DFT results

Task: estimate the DFT-r2SCAN result for TaBa3RbO6 (R-3c, rhombohedral).
Answer: average QTAIM charge of Rb 0.79 e, average QTAIM charge of Ba 1.56 e, average QTAIM charge of Ta 2.90 e and average QTAIM charge of O -1.39 e

Task: estimate the DFT-r2SCAN result for V12Pt3Si (Pmmm).
Answer: average QTAIM charge of V 0.70 e, average QTAIM charge of Pt -2.30 e and average QTAIM charge of Si -1.48 e

Task: estimate the r²SCAN+rVV10 result for TlCs3As2 (Ibam, orthorhombic).
Answer: average QTAIM charge of Cs 0.69 e, average QTAIM charge of Tl 0.26 e and average QTAIM charge of As -1.16 e

Task: estimate the DFT-r2SCAN result for Cs6Rb2Au2O (C2/m).
Answer: average QTAIM charge of Cs 0.64 e, average QTAIM charge of Rb -0.22 e, average QTAIM charge of Au -0.99 e and average QTAIM charge of O -1.46 e

Task: estimate the DFT-r2SCAN result for SnTiScC (P63mc, hexagonal).
Answer: average QTAIM charge of Sc 1.57 e, average QTAIM charge of Ti 1.54 e, average QTAIM charge of Sn -0.95 e and average QTAIM charge of C -2.16 e

Task: estimate the r²SCAN+U result for CsFeS2O8 (P-3, trigonal).
Answer: average QTAIM charge of Cs 0.93 e, average QTAIM charge of Fe 2.08 e, average QTAIM charge of S 4.11 e and average QTAIM charge of O -1.40 e

Q: What does DFT-r2SCAN give for CuMgSc2 (P4/mmm, tetragonal)?
A: The average QTAIM charge of Sc is 1.24 e, the average QTAIM charge of Mg is -0.43 e and the average QTAIM charge of Cu is -2.05 e.

Q: What does r²SCAN+U give for NiZnSiO4 (Cmcm, orthorhombic)?
A: The average QTAIM charge of Zn is 1.34 e, the average QTAIM charge of Ni is 1.40 e, the average QTAIM charge of Si is 3.30 e and the average QTAIM charge of O is -1.51 e.

Task: estimate the DFT-r2SCAN result for BiLa3O4Cl4 (Amm2, orthorhombic).
Answer: average QTAIM charge of La 2.15 e, average QTAIM charge of Bi 1.92 e, average QTAIM charge of O -1.32 e and average QTAIM charge of Cl -0.78 e

Task: estimate the r²SCAN+rVV10 result for Bi2FeTb6 (P-62m, hexagonal).
Answer: average QTAIM charge of Tb 1.02 e, average QTAIM charge of Fe -2.37 e and average QTAIM charge of Bi -1.89 e

Task: estimate the DFT-r2SCAN result for Ti20Si12C (P2/m, monoclinic).
Answer: average QTAIM charge of Ti 1.19 e, average QTAIM charge of Si -1.82 e and average QTAIM charge of C -1.99 e

Q: What does DFT-r2SCAN give for Y2(SO4)3 (yttrium sulfate) (C2/c, monoclinic)?
A: The average QTAIM charge of Y is 2.40 e, the average QTAIM charge of S is 4.14 e and the average QTAIM charge of O is -1.43 e.

Q: What does r²SCAN+rVV10 give for Ga2AgRbBr8 (P-3, trigonal)?
A: The average QTAIM charge of Rb is 0.89 e, the average QTAIM charge of Ag is 0.55 e, the average QTAIM charge of Ga is 1.39 e and the average QTAIM charge of Br is -0.53 e.

Q: What does r²SCAN+U give for AgMo3O4(PO4)3 (P-1)?
A: The average QTAIM charge of Ag is 0.80 e, the average QTAIM charge of Mo is 2.75 e, the average QTAIM charge of P is 3.90 e and the average QTAIM charge of O is -1.30 e.

Task: estimate the DFT-r2SCAN result for CoMg2Si2 (C2/m, monoclinic).
Answer: average QTAIM charge of Mg 1.60 e, average QTAIM charge of Co -1.04 e and average QTAIM charge of Si -1.08 e

Task: estimate the r²SCAN+rVV10 result for La5PSe4 (I4/mmm).
Answer: average QTAIM charge of La 1.58 e, average QTAIM charge of P -1.85 e and average QTAIM charge of Se -1.51 e